{"formula": "Zn2SSe", "sg": "Cm", "case": "-0.5% uniaxial strain along [100]", "xc": "r²SCAN", "maximum first-shell bond length around sulfur [Å]": 2.361, "average transverse strain [%]": 0.147}
{"formula": "rhombohedral Cr2Ni2C", "sg": "R-3m", "case": "with the lattice vectors of Cr2Rh2C", "xc": "r²SCAN", "electronic DOS in a window of about ±0.2 eV centered on the Fermi energy [states/eV per atom]": 1.102, "spin polarisation near the Fermi level [%]": 15.67, "largest single-site spin moment (m_max) [Bohr magnetons]": 1.727}
{"formula": "Cu2ZnGaTe4", "sg": "I-4", "case": "-0.5% uniaxial strain along [100]", "xc": "GGA-PBEsol", "electronic DOS in a window of about ±0.2 eV centered on the Fermi energy [states/eV per atom]": 0.411, "energy difference ΔE with respect to the unstrained lattice [meV atom⁻¹]": 0.123, "σ (uniaxial, tension positive) [GPa]": -0.297}
{"formula": "tetragonal Sc5Ag4Al", "sg": "P4/mmm", "xc": "r²SCAN+SOC", "theoretical electronic band gap [eV]": 0.0}
{"formula": "PtCo3Al4", "sg": "Im-3m", "xc": "HSE", "magnetic moment per atom [μB per atom]": 0.5}
{"formula": "monoclinic Zn2Sb2O7", "sg": "C2/m", "xc": "AK13", "CBM effective mass [m_e]": 0.38}
{"formula": "tetragonal KHBr2", "sg": "I4/mcm", "xc": "evGW0@r²SCAN", "theoretical electronic band gap [eV]": 7.3}
{"formula": "orthorhombic Ru4Cu", "sg": "Immm", "xc": "r²SCAN", "crystal density [g/cm^3]": 11.70, "average nearest-neighbor distance ⟨dNN⟩ [Å]": 2.593, "a [Å]": 2.692, "unit cell dimension b [Å]": 3.726, "cell parameter along the c axis [Å]": 13.24, "average distance from the Cu site to its 12 nearest neighbors [Å]": 2.651}